Simulation summary

Task: estimate the r²SCAN+rVV10 result for 5-atom gold cluster on the (110) surface of tantalum (lowest-energy 3D or upright configuration).
Answer: minimum intra-cluster Au-Au bond length 2.72 Å, minimum distance to surface Ta atoms 2.68 Å, overall charge state of the cluster from Bader charge analysis -2.87 e, cluster-projected net spin moment, Hirshfeld scheme 0.0 μB and cluster/support interaction energy with the isolated cluster kept at its adsorbed geometry (positive for attraction) 15.08 eV

Task: estimate the RPBE//rev-vdW-DF2 result for *Ti(C<sub>6</sub>H<sub>6</sub>)<sub>2</sub> → *Ti(C<sub>6</sub>H<sub>6</sub>) + *C<sub>6</sub>H<sub>6</sub> on the Si-terminated (111) facet of C54-TiSi<sub>2</sub> (remark: the saddle is mainly another motion than the bond's breaking; the reactant is unbound in this method, so this means little).
Answer: forward barrier E<sub>a</sub>,fwd, referenced to the adsorbed reactant 0.62 eV

Task: estimate the r²SCAN+rVV10 result for the reaction SiCl4(g) → SiCl3* + Cl* (dissociative adsorption; SiCl3 goes to the C atom and Cl to the Si atom) at an atom of a step's edge and a top atom bonded to it (bare Si and bare C) on 4H-SiC(000-1) with bilayer-height steps and H termination away from the reaction site (2.62 nm² supercell).
Answer: Si-C internuclear distance across the new bond in the optimized product structure 1.85 Å and Cl-Si internuclear distance across the new bond in the optimized product structure 2.11 Å

Q: What does r2SCAN meta-GGA give for Si on Ge's site in rutile GeO2 [P42/mnm] (neutral)?
A: The on-site spring constant k<sub>min</sub> of silicon in the most compliant direction is 17.7 eV/Å², the Si self-force constant in the principal direction of intermediate stiffness is 24.5 eV/Å² and the Si self-force constant along the stiffest principal axis is 33.4 eV/Å².

Q: What does r²SCAN molecular dynamics give for one impact of a neutral 25 eV Ar atom on chlorinated monoclinic HfO2(-111), with 2.3 terminal Cl and 6.9 bridging Cl per nm² (projectile launched perpendicular to the surface, aimed to miss chlorine at height 1.1 Å by 0.48 Å and hafnium at depth 0.6 Å by 1.72 Å, 0 K substrate, negative depths lie above the highest host atom) (remark: one trajectory, not a mean)?
A: The kinetic energy (KE) of the substrate atoms at a simulation time of 1.2 fs is 0.00 eV, the kinetic energy (KE) of the substrate atoms at a simulation time of 7.1 fs is 0.00 eV, the kinetic energy (KE) of the substrate atoms at a simulation time of 13 fs is 0.02 eV, the kinetic energy (KE) of the substrate atoms at a simulation time of 19.3 fs is 0.67 eV, the kinetic energy (KE) of the substrate atoms at a simulation time of 23.9 fs is 4.23 eV and the kinetic energy (KE) of the substrate atoms at a simulation time of 29.7 fs is 12.72 eV.

Task: estimate the r2SCAN meta-GGA result for rs-GaN with 12.5 cation% Zn and 12.5 cation% Hf (zero stress, one Ga<sub>36</sub>Zn<sub>6</sub>Hf<sub>6</sub>N<sub>48</sub> special quasirandom structure (SQS)) (remark: the same calculation in r2SCAN+rVV10 missed its lab check).
Answer: energy relative to the wurtzite phase 647.0 meV per formula unit

Task: estimate the r2SCAN meta-GGA result for a vacancy of Ca next to a vacancy of F in CaF2 [Fm-3m] (in its lowest form at each charge) (remark: the supercell may bias an open shell's anisotropy; not checked against measurements).
Answer: lowest principal elastic dipole moment at charge -2 and E<sub>F</sub> = E<sub>v</sub> (positive sign: defect expands the lattice) 9.1 eV, elastic dipole tensor, middle principal component, q = -2, E<sub>F</sub> at VBM, positive if the defect expands the lattice 9.7 eV and largest eigenvalue of the defect force-dipole tensor at charge -2, with the Fermi level at the valence band edge (positive when the defect expands the lattice) 9.7 eV

Task: estimate the DLPNO-CCSD(T)/CBS//B3LYP-D4 plus ωB97M-V/SMD solvation result for aqueous-phase Si–H scission by HF<sub>2</sub>⁻ in the SiH(SiH<sub>3</sub>)<sub>2</sub>-H cluster model of Si (with 4 extra explicit water molecules and 1 M etchant, via an associative route) (remark: this method missed its lab check).
Answer: Gibbs energy of activation at 25 °C taken as the largest increase from the reactants or any preceding minimum 92.3 kJ/mol and log10 of the Eyring rate constant per bond (s⁻¹) at 25 °C and 1 M etchant -3.4

Q: What does harmonic transition-state theory on rev-vdW-DF2 give for the reaction cyclo[CCHCH(O)CHCH]* → cyclo[CCCH(O)CHCH]* + H* on Mo(321) (remark: this method missed its lab check on barriers)?
A: The lg(k<sub>fwd</sub>/s⁻¹) at 200 °C is 11.2, the lg(k<sub>fwd</sub>/s⁻¹) at 300 °C is 11.7, the lg(k<sub>fwd</sub>/s⁻¹) at 400 °C is 12.0 and the 300 °C reverse rate constant per site at unit coverages, log10(k/s⁻¹) is 3.4.

Task: estimate the transition-state theory on rev-vdW-DF2//r²SCAN+rVV10 result for the reaction Mo(PhEt)2 → Mo(PhEt)* + PhEt (Mo(PhEt)2 = bis(ethylbenzene)molybdenum) at a full inhibitor layer of acetylacetone (enol) (bound by Hacac + NH2* → C5H7O2* + NH3; 3.4 per nm²), less one molecule per cell, on a-Si<sub>3</sub>N<sub>4</sub> with 4.3 NH<sub>2</sub>/nm² and 4.3 NH/nm² (10 Pa gas pressure, 1.16 nm² cell) (remark: not checked against measurements; crowded by its periodic images; from a constrained structure, not a true saddle; its edge-sharing tetrahedra may be unusually reactive; one patch of a glass that a learned potential made; the slab has a lower form; the true top may be higher; with estimated vibrations).
Answer: base-10 logarithm of the per-site net rate in s⁻¹ at 150 °C, assuming no competing reactions -36.3, base-10 logarithm of the per-site net rate in s⁻¹ at 250 °C, assuming no competing reactions -30.1 and base-10 logarithm of the per-site net rate in s⁻¹ at 350 °C, assuming no competing reactions -25.8

Task: estimate the transition-state theory with Eckart tunneling on r²SCAN-D4//ωB97X-D3(BJ) result for the bimolecular gas-phase addition step HCHO + MoO<sub>2</sub>I<sub>2</sub> → Mo(HCOO)(OH)I<sub>2</sub> (remark: not checked against measurements; needs a change of spin, so may be far slower; may be far slower at low pressure; a path in another spin may be far faster).
Answer: log10 of the high-pressure rate constant k<sub>∞</sub> (cm³ molecule⁻¹ s⁻¹) on the singlet potential energy surface at T = 100 °C -39.3, log10 of the high-pressure rate constant k<sub>∞</sub> (cm³ molecule⁻¹ s⁻¹) on the singlet potential energy surface at T = 200 °C -34.7, log10 of the high-pressure rate constant k<sub>∞</sub> (cm³ molecule⁻¹ s⁻¹) on the singlet potential energy surface at T = 300 °C -31.5 and log10 of the high-pressure rate constant k<sub>∞</sub> (cm³ molecule⁻¹ s⁻¹) on the singlet potential energy surface at T = 400 °C -29.1

Q: What does GGA-PBEsol give for Mo_4/SiO<sub>2</sub>(101) (α-cristobalite, 4.9 Si-CH<sub>3</sub> nm⁻²) (lowest-lying isomer found, unreacted with the support) (remark: the same calculation in r2SCAN+rVV10 missed its lab check; a cluster changed between flat and heaped in this method)?
A: The E<sub>form</sub> per atom (vs. bulk metal) is 3.73 eV and the average binding energy per atom of the supported cluster, free-atom reference (positive = bound) is 3.39 eV.